DFT results

| Crystal | Space group | System | Method | Remark | Result |
|---|---|---|---|---|---|
| AlCu3 | Pmmn, #59 | isolated [001] wire in vacuum, 0.64 nm in diameter,, a shorter than b, 12 atoms per repeat, as Al3Cu9 | PBEsol on rescaled r2SCAN geometries | not checked against measurements; partly reconstructed from the ideal cut | excess energy over the bulk crystal (0 K) 0.954 eV/atom; excess energy per nominal surface area (0 K) 2.04 J/m² |
| OsAl | Pm-3m | free-standing 1.95 nm thick (100) film, 13 atomic layers, both faces Al-terminated | r2SCAN | not checked against measurements | excess energy over the bulk crystal (0 K, surplus atoms referred to Al metal) 0.078 eV/atom; excess energy per nominal surface area (0 K, surplus atoms referred to Al metal) 0.90 J/m² |
| PtSi | Pnma, #62 | isolated [010] wire in vacuum, 1.35 nm in diameter,, Pt17Si17 per period, 34 atoms in total | RPBE on rescaled r2SCAN geometries | not checked against measurements | excess energy over the bulk crystal (0 K) 0.385 eV/atom; excess energy per nominal surface area (0 K) 1.34 J/m² |
| AlNb3 | Pm-3n, #223 | isolated [110] wire in vacuum, 0.86 nm in diameter,, Al6Nb18 per period, 24 atoms in total | PBEsol on rescaled r2SCAN geometries | not checked against measurements | excess energy over the bulk crystal (0 K) 1.237 eV/atom; excess energy per nominal surface area (0 K) 2.45 J/m² |
| HfAl3 | I4/mmm, #139 | isolated [110] wire in vacuum, 1.28 nm in diameter,, Al3Ti-type (D022), 42 atoms per axial period, composition Al31Hf11 | PBEsol on rescaled r2SCAN geometries | not checked against measurements | excess energy over the bulk crystal (0 K, surplus atoms referred to Hf metal) 0.645 eV/atom; excess energy per nominal surface area (0 K, surplus atoms referred to Hf metal) 1.95 J/m² |
| CoSi | P213 | free-standing 1.35 nm diameter [110] nanowire, 84 atoms per repeat, as Co42Si42 | r2SCAN | not checked against measurements; magnetic here, unlike the bulk, perhaps spuriously | excess energy over the bulk crystal (0 K) 0.478 eV/atom; excess energy per nominal surface area (0 K) 2.45 J/m² |
| AlTi | P4/mmm, #123 | isolated [110] wire in vacuum, 0.93 nm in diameter,, indices of the four-atom cell, 12 atoms per repeat, Al6Ti6 | r2SCAN | not checked against measurements; magnetic here, unlike the bulk, perhaps spuriously | excess energy over the bulk crystal (0 K) 0.899 eV/atom; excess energy per nominal surface area (0 K) 2.09 J/m² |
| Ir | Fm-3m, #225 | isolated [111] wire in vacuum, 1.52 nm in diameter,, 85 atoms in one repeat length | RPBE on rescaled r2SCAN geometries | not checked against measurements | excess energy over the bulk crystal (0 K) 0.639 eV/atom; excess energy per nominal surface area (0 K) 2.68 J/m² |
| Re | P6_3/mmc, #194 | freestanding 0.63-nm-thick (10-11)-oriented thin film, 6 atomic layers thick, outermost Re layer on each side 0.35 Å from the subsurface layer before relaxation | r2SCAN | not checked against measurements | excess energy over the bulk crystal (0 K) 1.037 eV/atom; excess energy per nominal surface area (0 K) 3.57 J/m² |
| VSi2 | P6_222, #180 | freestanding 1.9-nm-thick (0001)-oriented thin film, 9-atomic-layer-thick film | RPBE on rescaled r2SCAN geometries | not checked against measurements | excess energy over the bulk crystal (0 K) 0.163 eV/atom; excess energy per nominal surface area (0 K) 1.93 J/m² |
| Al2Au | Fm-3m, #225 | isolated [110] wire in vacuum, 0.77 nm in diameter,, Al7Au4 per period, 11 atoms in total | PBEsol on rescaled r2SCAN geometries | not checked against measurements | excess energy over the bulk crystal (0 K, surplus atoms referred to Au metal) 0.752 eV/atom; excess energy per nominal surface area (0 K, surplus atoms referred to Au metal) 1.29 J/m² |
| Pt2Si | I4/mmm, #139 | freestanding 0.2-nm-thick (112)-oriented thin film, thickness of 1 atomic plane | RPBE on rescaled r2SCAN geometries | not checked against measurements | excess energy over the bulk crystal (0 K) 1.285 eV/atom; excess energy per nominal surface area (0 K) 1.32 J/m² |
| WC | P-6m2 | free-standing 0.43 nm diameter [0001] nanowire, 4 atoms per repeat, as W2C2 | RPBE on rescaled r2SCAN geometries | not checked against measurements; partly reconstructed from the ideal cut | excess energy over the bulk crystal (0 K) 2.400 eV/atom; excess energy per nominal surface area (0 K) 3.93 J/m² |